First-principles data

## Ni$_{4}$AgSe$_{8}$ (F-43m), +0.8% uniaxial strain along [111]
PET-OMAD-S (machine-learned potential) results
volume: 19.6 Å³ per atom

## ScBiIn2O6 (P-6m2), on the lattice of YBiIn2O6
r²SCAN results
computed E$_{gap}$: 1.49 eV